* Rb3Np2ZrSe6 in C2/m: r2SCAN+rVV10 nearest neighbours (Zr–Se) 2.76 Å, nearest neighbours (Np–Se) 2.92 Å, nearest neighbours (Rb–Se) 3.35 Å
* Br3Cl3NbRb in No. 160: r2SCAN+rVV10 nearest neighbours (Nb–Cl) 2.37 Å, nearest neighbours (Nb–Br) 2.52 Å, nearest neighbours (Rb–Cl) 3.56 Å
* AuCa3Ge2Sn3 in No. 189: r2SCAN nearest neighbours (Sn–Ge) 2.89 Å, nearest neighbours (Au–Sn) 2.94 Å, nearest neighbours (Ca–Au) 3.08 Å
* Ag9AlS6 in P1: r2SCAN nearest neighbours (Al–S) 2.24 Å, nearest neighbours (Ag–S) 2.47 Å